| Compound | Space group | Theory | Mean atomic volume [Å³ per atom] |
|---|---|---|---|
| cubic Ga3Yb | No. 221 | r2SCAN | 18.4 |